Simulation summary

According to DFT-HSE06, AsGaIn3N3 (space group P3m1) (remark: without LO-TO splitting) has a highest phonon wavenumber at q = 0 (without LO–TO splitting) of 615 1/cm.